Simulation summary

We ran PBE+D3(BJ) on a neutral H interstitial in Li6ZnO4 in P42/nmc (44-atom cell) and found that its net magnetic moment of the simulation cell (spin only) is 1 μB and its maximum atom-resolved spin moment is 0.158 μB.
When a (11-20) slab of InAlS3 in R3c (9.5 Å film) is calculated with LDA, the CBM depth below vacuum is 5.02 eV.
We ran GGA-PBEsol on the neutral Cu_Al defect in Cu2AlSn in P-6m2 (32-atom cell) and found that its D(E) averaged from about 0.4 eV below to about 0.4 eV above E_F is 0.363 states/eV per atom.
When R8 Sn is calculated with r²SCAN, the D(E) averaged from about 0.4 eV below to about 0.4 eV above E_F is 0.186 states/eV per atom.
We ran HSE06@PBE on a (11-20) slab of Mg3SSeTe in P3m1 (8.5 Å film) and found that its CBM depth below vacuum is 3.10 eV.
When the neutral V_N defect in θ-TaN (36-atom cell, Ta-rich) is calculated with BLYP (remark: doubtful: it includes the strain energy of another functional's geometry), the formation energy is 2.30 eV.
We ran GGA-PBEsol on SrAl2B2O7 in R32 and found that its calculated widest gap in the density of states around E_F is 4.690 eV and its calculated electronic gap between occupied and empty levels is 4.690 eV.
We ran PBE+D3 on an ultrathin sheet of Bi4Sb2Te9 in C2/m (2 layers) and found that its CBM depth below vacuum is 4.31 eV.
When a (110) slab of PbTe in Fm-3m (9.0 Å film) is calculated with HSE, the calculated bandgap energy is 1.30 eV. As measured, bulk PbTe (rock salt, Fm-3m) has a band gap of 0.32 eV (300 K).
When the neutral Ti_Co defect in TiNbCo4 in F-43m (24-atom cell) is calculated with GGA-PBEsol, the average outward breathing displacement of the defect's nearest neighbours is 0.013 Å and the largest host-atom relaxation distance is 0.101 Å.
When Zr2AlRu3 in P-3m1 is calculated with r²SCAN, the cell volume per atom is 16.0 A^3/atom.
We ran GGA-PBEsol on an ultrathin sheet of TiSTe and found that its length of lattice vector a is 3.477 Å, its avg. NN distance r_NN is 2.527 Å, its thickness between the outermost atoms is 3.249 Å and its average distance between Te and its 3 nearest neighbours is 2.800 Å.